Calculated properties

Calculations on thermal ALD of Mo on Mo(110) from Mo(CO)6, then (CH3)3CNH2 (doses: 10 Pa for 2 s then 100 Pa for 10 s, with 5 s purges) with a mean-field microkinetic model on RPBE//rev-vdW-DF2 (worse than guessing on published processes) (remark: this model missed its lab check; the model has no sink for the precursor's carbon, so any that stays limits growth; saturation is unsure, as dense layers rebuild the surface; unlimited, CVD-like growth from an endless supply of gas, with solid Mo2C favoured; not yet steady) yield a net GPC (Mo, 200 °C) of 2800 atoms/nm², a net GPC (Mo, 300 °C) of 460 atoms/nm² and a net GPC (Mo, 400 °C) of 230 atoms/nm².
With a mean-field microkinetic model on r2SCAN+rVV10//rev-vdW-DF2 (worse than guessing on published processes), we obtain for an AB-type thermal ALD process for Mo5Si3 on Si-terminated Mo5Si3(110) (A = Mo(N(CH3)2)4, B = Si3H8) (doses: 10 Pa for 2 s then 100 Pa for 10 s, with 5 s purges) (remark: this model missed its lab check; growth from the precursor alone may be false; the model has no sink for the precursor's carbon, so any that stays limits growth; saturation is unsure, as dense layers rebuild the surface; unlimited, CVD-like growth from an endless supply of gas, off the film's composition, with solid C favoured; the precursor alone deposits more if its residues can form a compound; not yet steady) a net GPC (Mo, 400 °C) of 0.32 atoms/nm² and a net GPC (Si, 400 °C) of 0.65 atoms/nm².
Calculations on thermal ALD of MoSi2 by sequential MoO2Cl2, then SiCl4, then H2 exposures on Mo/Si-terminated tetragonal-phase MoSi2(110) (doses: 10 Pa for 2 s then 100 Pa for 10 s then 100 Pa for 10 s, with 5 s purges) with a mean-field microkinetic model on RPBE//rev-vdW-DF2 (worse than guessing on published processes) (remark: this model missed its lab check; no growth of MoSi2, with solid SiO2 favoured; that may be false, as this functional puts deposition too far uphill) yield a net GPC (Mo, 100 °C) of 0.00 atoms/nm², a net GPC (Si, 100 °C) of -0.056 atoms/nm², a net GPC (Mo, 200 °C) of 0.0089 atoms/nm², a net GPC (Si, 200 °C) of -0.018 atoms/nm², a net GPC (Mo, 300 °C) of 0.00 atoms/nm² and a net GPC (Si, 300 °C) of 0.00 atoms/nm².